Simulation summary

AM05 run on D022 niobium trialuminide (I4/mmm, No. 139) finished: atomic volume = 15.6 Å^3/atom